Computed values

HfNiO₆Sr₂ (P4/mmm, tetragonal), (110)-plane biaxial strain: -1.5% by GGA-PBEsol (remark: doubtful: the average over energy may be far from the value at the Fermi level itself, and can even change the other way) => DOS within ~0.2 eV of E_F 0.818 states/eV per atom
L12-ordered CoPt₃, +0.75% strain applied along the [110] axis by GGA-PBEsol (remark: doubtful) => DOS within ~0.2 eV of E_F 1.377 states/eV per atom, average v_F 3.338 10⁵ m/s, spin polarization near the Fermi level -40.10 %, strain energy 0.739 meV atom⁻¹